Simulation summary

compound & space group & case & theory & remark & result \\
\hline
4H-SiC & - & interstitial Co atom, 4H polytype, charge +1, 2 unpaired electrons, no free-carrier scattering, 1e20 defects/cm³, 300 K, relaxation-time approximation & PBEsol (partly with r²SCAN force constants) + T-matrix and Boltzmann transport & the same calculation in r2SCAN missed its lab check on dopants that give free carriers; the defect's scattering is probably a little low; leaves out scattering by the defect's spin or reorientation & frequency at which the cumulative κ$_L$ reaches 50% of its total 2.6 THz; MFP below which phonons contribute 50% of the lattice thermal conductivity 1200 nm \\
Ga on Si's site near the interface of SiO2 on the polar faces of GaN & - & 5.7 Å into the amorphous SiO2 from interface 2, the N face, (000-1), of GaN against SiO2, at a site bonded to 4 O & HSE06 hybrid DFT & one site in one model; shallow levels aren't counted & q(E$_F$ = E$_{VBM}$), GaN 0.00 e; stable defect charge state at E$_F$ = E$_C$ of GaN -1 e \\
reaction Mo((CH3)3CN)2(N(CH3)2)2(g) + 2 SiH4(g) → MoSi2(s) + 2 (CH3)3CNH2(g) + 2 CH3NCH2(g) + 3 H2(g) & - & - & ωB97M-V with measured sublimation enthalpies and rev-vdW-DF2's formation energy of the solid & this method missed its lab check & change in enthalpy on reaction, ΔH, at 298 K -2.50 eV \\
zincblende SiGe & - & Sb atom occupying a Si lattice site next to an interstitial O atom, an ordered alloy, charge -1, atom: Ge with 3 Si at 2.37 to 2.39 Å, 1 Sb at 2.63 Å and 1 O at 2.93 Å, 2.6 Å from the defect & r²SCAN ΔSCF & such values missed their lab check; one k-point can split like atoms by about 0.3 eV & Ge 2p core-level binding energy shift from the defect-free crystal -0.20 eV; initial-state contribution to the Ge 2p core-level shift relative to the perfect crystal -0.15 eV; ΔE$_B$(Ge 2p) due to final-state effects (vs. the pristine host) -0.05 eV \\
diamond cubic Si & Fd$\bar{3}$m & S substitutional next to an interstitial N atom, in its lowest form at each charge & HSE06 hybrid DFT & a charge isn't stable at this strain & thermodynamic transition level +1/0 above the valence band edge for -2% biaxial strain on (001), in the most stable defect orientation 0.922 eV; thermodynamic transition level +1/0 above the valence band edge for +2% biaxial strain on (001), in the most stable defect orientation 0.864 eV; thermodynamic transition level (+1/0) relative to the valence band maximum, uniaxial stress along [110] giving +1% strain, energetically preferred orientation 1.080 eV \\
2H-AlN & - & vanadium atom occupying an Al lattice site, net spin 0 μB at charge +2 and 1 μB at charge +1 & DD-r²SCAN + one-dimensional multiphonon theory with HSE06 coupling & other routes probably dominate; such values missed their lab check badly, and real capture can be far faster & hole capture cross-section σ$_p$ at 300 K via direct multiphonon emission, defect charge q = +1 before capture 7.6e-24 cm² \\
an O vacancy with added N near the interface of amorphous La2O3 on amorphous SiO2 & - & 1.8 Å into the amorphous La2O3 from interface 1 & HISS & one site in one model; the defect moves or rebonds away from this site; a lower structure may be missing; the passivant doesn't stay bonded at the defect; an unsure charge correction; its depth differs with its charge; not checked against measurements & nitrogen binding energy (positive when bound, relative to the free atom) for E$_F$ at the top of the valence band of amorphous La$_2$O$_3$ 10.35 eV \\
interstitial B at the coincidence interface of Si-terminated CoSi2(111) with N-terminated wurtzite AlN(000-1) & - & one solute atom per 1.10 nm², matched at 9:13 surface cells, rotated by 13.9°, AlN strained by 0.7% and 0.7% & r2SCAN meta-GGA & not checked against measurements; an idealized interface, with no sites tried inside the AlN; it's nearly two separate defects in one place; may depend strongly on the coverage & segregation energy from its most stable form, which pushes one Co off its site into an interstice, in bulk CoSi2 (negative if bound) (most stable site) -1.03 eV \\
Ge(110), with one H on each top Ge atom & - & etch step (*Ge)(*GeH)2Ge(NH2) + HCl(g) → (*Ge)(*GeH)GeCl(NH2) + *GeH2 (HCl breaking the Ge-Ge chain bond), 1.36 nm² cell & r²SCAN+rVV10 & - & Ge-Cl distance at the transition state (a bond that the reaction forms) 3.01 Å; Ge-H distance at the transition state (a bond that the reaction forms) 1.64 Å; scissile Cl–H bond length in the transition structure 2.17 Å; TS bond distance of the Ge–Ge bond cleaved in the reaction 3.08 Å \\
amorphous phase of In-Ga-Zn-O with 3:2:1 cation stoichiometry & - & Ga atom (with a share of the trapped electrons; neighbours O at 1.88, 1.89 and 1.98 Å; nearest metal Ga at 2.60 Å; 1.68 Å from the defect) at an O vacancy (charge 0; the missing O was bonded to 1 In and 2 Ga; nearest metals Ga at 1.5 Å, Ga at 1.7 Å, In at 2.7 Å, Ga at 3.3 Å and Zn at 3.6 Å) & r²SCAN ΔSCF & not checked against measurements; a learned potential made the glass & Ga 2p core-level shift (CLS) from the mean Ga binding energy in the pristine film -0.38 eV \\
α-cristobalite SiO$_2$(101) surface with 4.9 single silanol groups per nm² & - & band of the O-H stretch of hydrogen-bonded OH bonded to Si (the higher in wavenumber of 2 such; one mode per cell) at the reacting site after the step O-H* + RuCpEt(CO)2 → O-Ru(C5H5)(CO)2* + C2H6, 1.6 nm² cell & rev-vdW-DF2 & such values missed their lab check in r2SCAN+rVV10; the product may have lower forms & vibrational frequency in the harmonic approximation 3459 cm-1 \\
Nd-doped tetragonal (P42/nmc) ZrO$_2$ with Nd on 6.25% of cation sites and compensating vacancies on 1.56% of O sites & - & clamped to the polar phase's (001) plane at 0% biaxial strain, in its own lowest orientation, one quasi-random Zr30Nd2O63 cell & r²SCAN+rVV10 & - & Bader charge of Nd (average) 2.22 e; Bader charge of Zr (average) 2.69 e; Bader charge of O (average) -1.35 e \\
HfZrO4 & Pc & Al on Zr's site next to W on Hf's site, polar orthorhombic phase, Hf and Zr in alternate (001) planes, charge -3, spin 1, about C1 symmetry, nucleus: O with 1 Al at 1.83 Å, 1 W at 2.09 Å and 1 Zr at 2.12 Å, 2.09 Å from the atom with the most spin & r²SCAN on HSE06 geometries & the sign means little, as η is near 1 & eQV_zz/h at the ¹⁷O nucleus 2.83 MHz \\
Pca2₁ ZrO$_2$ with 6.25% Lu on cation sites, compensated by vacancies on 1.56% of O sites & - & (001) film at +2% biaxial strain, one quasi-random Zr30Lu2O63 cell, uniform polarization reversal with oxygen crossing the cation planes, through Pbcm & DFT-LDA & the same calculation in r2SCAN+rVV10 missed its lab check; real films switch at far lower fields & E$_c$,int from the path's maximum slope, forward direction 15.0 MV/cm; E$_c$ (intrinsic, max. path slope, backward) 14.3 MV/cm \\
Ga-Zn-O in the amorphous phase (Ga:Zn at. ratio 1:5) & - & Zn atom (bonded to 4 O; 3.23 Å from the defect) at an O vacancy holding one H (charge -1; as H on metal; the missing O was bonded to 1 Ga and 2 Zn; nearest metals Ga at 1.5 Å, Zn at 1.5 Å, Zn at 1.9 Å, Zn at 3.1 Å and Zn at 3.2 Å) & HSE06 on r²SCAN geometries & such values missed their lab check; a learned potential made the glass; it may ionize in a larger cell; metals trap two of the electrons, and in HSE06 such forms are almost never as stable as charge +1; the sign means little, as η is near 1 & ⁶⁷Zn quadrupolar coupling constant C_Q -24.8 MHz \\
Sb2Te3 & - & recoiling Sb atom, tetradymite structure, bonded to 6 Te, 140-atom cell at 0 K, at r2SCAN+rVV10's lattice, kicked along [-0.07 1 -0.93 -0.04], 44° from pointing at a bonded neighbour, on a line that passes 2.0 Å from the Sb atom 3.8 Å ahead & r²SCAN molecular dynamics & not checked against measurements; from the kinematics of one head-on collision with a free atom & lowest Xe ion impact energy that can deliver the threshold recoil for any residual damage 9.53 eV; threshold electron energy for any lasting knock-on damage 384 keV \\
amorphous Ga$_2$O$_3$ & - & O atom (of a hydroxyl; neighbours Ga at 1.88 Å (which has 4 O), Ga at 1.94 Å (5 O); H at 0.976 Å; 0.98 Å from the defect) at interstitial H (charge +1; as a hydroxyl; nearest metals Ga at 2.4 Å, Ga at 2.5 Å, Ga at 3.0 Å, Ga at 3.1 Å and Ga at 3.2 Å), 1 eV broadening, energy scale calibrated to ZnO's measured peak & LAK with a full core hole on r²SCAN geometries & not checked against measurements; a learned potential made the glass & σ$_{peak}$ (O K-edge absorption, 1st of 2 peaks) 1.61 Mb; O K-edge absorption cross section at the 2nd of 2 peaks 0.73 Mb \\
subsurface F interstitial in IrAl(110) (Al/Ir termination) & - & the most weakly bound atom of an adsorbed layer of 5.9 F atoms/nm² (3 per cell), with the others left on the surface, most stable site 2.15 to 4.3 Å deep & rev-vdW-DF2 & a whole plane shifted sideways, so it may depend on the slab's size; metastable, as a structure with a displaced host atom lies over 1 eV lower & lowest of the three F normal-mode frequencies in a rigid host 266 cm-1; frequency ν of the second stiffest of the three localized F modes with the host held fixed 341 cm-1; F local vibrational mode (LVM) frequency, highest of three, host frozen 494 cm-1 \\
a-As$_2$Se$_3$ & - & reaction Se-Se + H2O → Se-OH + H-Se of one molecule with one Se-Se bond, at one 2.36 Å bond picked for a low transition state, with the attacked Se bonded to 1 Se and 1 As, and the leaving Se to 1 Se and 1 As at an angle of 99° to the bond, in the product & r²SCAN+rVV10 & a learned potential made the glass & QTAIM charge of the attacked Se center 0.31 e; Bader effective charge of the departing Se atom -0.09 e; Bader charge on the O atom of the molecule -1.08 e; net atomic charge of the transferred H from Bader analysis -0.02 e \\
monoclinic HfO$_2$ & P2$_1$/c & Si atom occupying a Hf lattice site next to a W atom occupying a Hf lattice site, charge -1, spin 1/2, about C1 symmetry, nucleus: O with 2 Hf at 2.03 to 2.09 Å and 1 W at 2.09 Å, 2.09 Å from the atom with the most spin & r²SCAN on HSE06 geometries & may be spin-contaminated; in a test radical the isotropic part was over 25% off the all-electron value & isotropic ¹⁷O HFCC -4.07 MHz; A$_{dip}$(¹⁷O) (A∥ = A$_{iso}$ + 2A_dip) -5.05 MHz \\
amorphous Ga-Zn oxide (Ga:Zn = 5:1) & - & O atom (bonded to 3 Ga; 3.56 Å from the defect) at an O vacancy holding one H (charge +1; as H on metal; the missing O was bonded to 3 Ga; nearest metals Ga at 1.8 Å, Ga at 2.1 Å, Ga at 2.9 Å, Ga at 3.1 Å and Ga at 3.7 Å) & HSE06 on r²SCAN geometries & such values missed their lab check; a learned potential made the glass; includes a lasting rearrangement of the glass & oxygen-17 quadrupolar coupling C_Q 6.15 MHz \\
gaseous Mo(CF3)F5 & - & name: pentafluoro(trifluoromethyl)molybdenum & binary-encounter-Bethe (BEB) theory on G0W0 levels//ωB97X-D3(BJ) & not checked against measurements & electron-impact total ionization cross section (TICS) at 200 eV 13.7 Å²; electron-impact total ionization cross section (TICS) at 500 eV 9.18 Å²; electron-impact total ionization cross section (TICS) at 1000 eV 5.88 Å² \\
RuSi & Pm-3m & V migration by the vacancy mechanism, on Si's site, paired with a vacancy of Si & r2SCAN meta-GGA & not checked against measurements; activation energies built on it missed their lab check & barrier to long-range 3D migration 4.00 eV; E$_{saddle}$,max (solute hops) − E$_{min}$ (solute–vacancy pair) 4.00 eV \\
bare anatase TiO2(101) & - & Cl atom (bonded to Zr, and to Ti of the surface; one of 3 alike) of intact adsorbed ZrCl4, coverage 0.86 per nm² & HSE06 ΔSCF on r²SCAN+rVV10 geometries & its lab check passed, but had no case like this & Cl 2p3/2 BE (vs. E$_{vac}$ of the adsorbate-free surface, one-point calibration to experiment) 203.86 eV \\
wurtzite-phase Al$_{0.67}$Sc$_{0.33}$N(0001) layer between two platinum (111) contacts held at the same potential & - & 8 cation planes thick, ordered alloy with zigzag chains of the rarer cation, fcc Pt strained to fit the film, abrupt single-domain model, with Ti in place of the metal of the electrode's first plane at its top interface, polarized toward the top interface & PBEsol on r²SCAN+rVV10 geometries & not checked against measurements; an electrode reconstructed & shift of the top interface's electron barrier from the unmodified interface's -1.28 eV \\
gaseous BMe2(Me-amd) & - & name: (N,N'-dimethylacetamidinato)dimethylborane & binary-encounter-Bethe (BEB) theory on Hartree-Fock orbitals with an ωB97M-V threshold & this method missed its lab check & σ$_{max}$ (total electron-impact ionization) 21.8 Å² \\
O$_2$ adsorption on the pristine WC(0001) slab with W termination & - & coverage 1.14 per nm², intact & r²SCAN+rVV10 & at best metastable, as a reacted form is lower in r2SCAN+rVV10 & surface distortion energy 0.22 eV; adsorbate strain energy (distortion/interaction analysis) 0.10 eV; interaction energy between the distorted adsorbate and distorted surface -1.20 eV; nonlocal vdW term of the adsorption energy -0.13 eV; ΔZPE of adsorption 0.04 eV; largest harmonic wavenumber of the adsorbed species 1274 cm-1 \\
hydrogen loss from adsorbed CH$_3$CHCH$_3$ (CH$_3$CHCH$_3$* → CH$_3$CCH$_3$* + H*) on the Ni/Si-terminated NiSi(010) slab with bulk axes b < a < c & - & - & optB88-vdW//rev-vdW-DF2 & not checked against measurements & reaction energy with each species adsorbed separately 0.00 eV \\
β-phase ZrF$_4$($\bar{1}$11) & - & reaction Zr(HCOO)4* → Zr vacancy + Zr(HCOO)4(g) at a top Zr atom (originally bonded to 6 F), 1.80 nm² cell & r²SCAN+rVV10 & not checked against measurements; a state may be metastable & energy required for desorption of the etch product 3.30 eV \\
amorphous In-Ga-Zn oxide (In:Ga:Zn = 2:3:1) & - & In atom (bonded to 5 O; to 6 O without the defect; 2.33 Å from the defect) at an O vacancy (charge 0; the missing O was bonded to 1 In and 2 Ga; nearest metals Ga at 1.6 Å, Ga at 1.6 Å, In at 2.3 Å, Ga at 3.5 Å and Ga at 3.8 Å) & r2SCAN meta-GGA & such values missed their lab check, which had only other elements; a learned potential made the glass; the sign means little, as η is near 1 & QCC C_Q for In-115 147 MHz; asymmetry η$_Q$ of the quadrupole coupling tensor 0.93 \\
rhombohedral LaAlO3 & R-3c & C on La's site & r²SCAN with HSE06 band edges & this method missed its lab check on levels & zero-phonon line for hole capture in charge state -1 2.82 eV \\
monoclinic ZrO2 & P21/c & N on O's site next to N on O's site, charge +1, spin 1/2, on the O site with 3 Zr at a mean 2.09 Å and the O site with 3 Zr at a mean 2.09 Å, about C1 symmetry, nucleus: O with 4 Zr at 2.16 to 2.28 Å, 5.09 Å from the atom with the most spin & HSE06 hybrid DFT & - & p contribution to the site's PAW-sphere spin magnetisation 0.005 electrons \\